When an atomically thin sheet of Hf$_3$ZrSSe$_7$ [Cm, no. 8] (2-layer) is calculated with PBE, the ionization energy is 5.68 eV.
When a sheet of InGaSe2 [R3m] (1 layer) is calculated with PBE+D3(BJ) (remark: doubtful), the ionization energy is 6.05 eV.